Calculated properties

monoclinic Zr7TaC4N4 (Pm, monoclinic) was studied in HISS, where its electronic density of states near the Fermi level (within about 0.4 eV) equals 0.223 states/eV per atom.